Simulation summary

Compound, Symmetry, Case, Functional, Remark, Result
HfZrO4 (HZO), "Cmmm, #65", Ag_i, hybrid DFT (HSE06), -, "r_min(Ag–O), charge state q = +3 1.94 Å; r_min(Ag–O), charge state q = +2 2.02 Å; r_min(Ag–O), charge state q = +1 2.17 Å; r_min(Ag–O), charge state q = -1 2.23 Å"
YAG (YAG), "Ia-3d, #230", Ag_Y, hybrid DFT (HSE06), this charge state isn't settled, "r_min(Ag–O), charge state q = +3 2.03 Å; off-center distance of the Ag dopant, charge state +3 0.44 Å"